rock-salt calcium sulphide (Fm-3m) was studied in PBEsol, where its electron effective mass m* equals 0.40 mₑ.
2H-SnS2 (P-3m1) (-1.5% biaxial strain in the (0001) plane, other dimensions held) was studied in PBE+D3, where its electron effective mass m* equals 0.41 mₑ.
Within PBE, ordered Sc0.75Al0.25N (I4/mmm) (remark: doubtful) is found to have an electron effective mass m* of 0.22 mₑ.
Within LDA, wurtzite beryllia (at p = 3 GPa) is found to have an electron effective mass m* of 0.68 mₑ.
half-Heusler HfPtGe (uniaxial strain ∥ [001]: +2.4%, transverse dimensions constant) was studied in PBEsol (remark: doubtful), where its electron effective mass m* equals 0.26 mₑ.
TiSiC2 (P3m1) (+1.5% [11-20] uniaxial strain) was studied in LDA (remark: doubtful: the k-points may have missed a band edge, or a crossing of bands), where its electron effective mass m* equals 0.29 mₑ.
Within LDA, AlGaN2 (R-3m) (on the lattice of ScGaN2) is found to have an electron effective mass m* of 0.28 mₑ.
Within GFN1-xTB (tight binding), cubic boron arsenide is found to have an electron effective mass m* of 0.35 mₑ.